Calculated properties

Within HSE06, Oᵢ-Oᵢ in c-In₂O₃ (charge +1, spin 1/2, about C1 symmetry, nucleus: In with 6 O at 2.08 to 2.23 Å, 3.13 Å from the atom with the most spin) (remark: the isotropic part lacks core polarization) is found to have a ¹¹⁵In isotropic hyperfine constant of -24.2 MHz and an anisotropic ¹¹⁵In hyperfine interaction constant b (A∥ = a + 2b) of 1.61 MHz.